With PBEsol on HSE06 geometries, we obtain for a vanadium atom occupying a Hf lattice site in baddeleyite-type hafnium(IV) oxide (defect charge 0, electron spin 1/2, point symmetry ~C1) a combined contribution of all hafnium atoms to the net spin magnetisation of 0.02 electrons, a combined contribution of all oxygen atoms to the net spin magnetisation of 0.00 electrons and a combined contribution of all vanadium atoms to the net spin magnetisation of 0.97 electrons.

Calculations on the reaction Ru(CH3C(O)CC(CH3)O)(acac)* → Ru(acac)* + CH3C(O)CC(CH3)O* on Al-terminated RuAl(100) (acac: acetylacetonate) with RPBE//rev-vdW-DF2 yield a forward activation barrier from the adsorbed reactant of 0.95 eV.